harmonic transition-state theory on optB88-vdW//rev-vdW-DF2 gives acetylacetonate release Ir(CH2CH)(C2H4)(acac)* → Ir(CH2CH)(C2H4)* + acac* on iridium (100) (acac: acetylacetonate) (remark: the same calculation in rev-vdW-DF2 missed its lab check on barriers; the saddle has no imaginary mode on a rigid slab; the barrier may be too low, as DFT didn't follow the whole path) a log10 of the forward rate constant in s⁻¹ (200 °C) of 4.8, a log10 of the forward rate constant in s⁻¹ (300 °C) of 6.1, a log10 of the forward rate constant in s⁻¹ (400 °C) of 7.0 and a log10 of the backward rate constant in s⁻¹ (300 °C, per site at unit coverages) of 2.6.
harmonic transition-state theory on optB88-vdW//rev-vdW-DF2 gives Rh(acac)(CO)(a) → Rh(acac)(a) + CO(a) at Rh(100) (acac: acetylacetonate) (remark: the same calculation in rev-vdW-DF2 missed its lab check on barriers) a log10 of the forward rate constant in s⁻¹ (200 °C) of 8.0, a log10 of the forward rate constant in s⁻¹ (300 °C) of 8.8, a log10 of the forward rate constant in s⁻¹ (400 °C) of 9.5 and a log10 of the backward rate constant in s⁻¹ (300 °C, per site at unit coverages) of 9.9.